First-principles data

Compound, Symmetry, Case, Method, Remark, Result
HfZr₃CN₃, "P3m1, trigonal", "O_N center (next to 1 C, 3 Hf, 1 N and 3 Zr), x_O = 16.7%", r2SCAN meta-GGA, -, density of states within about 0.4 eV of the Fermi energy 0.237 states/eV per atom
HfTiN₂, "P4/mmm, tetragonal", "Sn_Ti center, 1 out of 8", r2SCAN meta-GGA, -, density of states within about 0.4 eV of the Fermi energy 0.368 states/eV per atom
Sb₄SeTe₅, "Cm, monoclinic", "freestanding sheet, 2L", PET-OMat-S+D3(BJ) (machine-learned potential), -, cleaving energy 0.40 J/m^2
Mg₂Zn₃CdO₆, "Cm, monoclinic", -, SevenNet-l3i5 (machine-learned potential), -, bulk elastic modulus 117 GPa
InGaAlAs3, P3m1, "Pb substituting for In, 1 in 4", r²SCAN+rVV10, -, calculated maximum gap around the Fermi energy 0.338 eV; calculated electronic gap between occupied and empty levels 0.000 eV
In3AlGa2P3As3, P31m, -, r2SCAN meta-GGA, doubtful: it includes the strain energy of another functional's geometry, E_f -0.40 eV/atom
CoFe(112̄0) surface, "R3̄m, rhombohedral", 5.1-Å-thick slab, DFT (PBE), -, specific surface energy 2.33 J/m^2
WMoTe₄, "P3̄m1, trigonal", "neutral Moᵢ center, 36-atom simulation cell", rev-vdW-DF2, doubtful, total magnetic moment per cell 0.322 Bohr magnetons; largest atomic spin magnetic moment 0.054 Bohr magnetons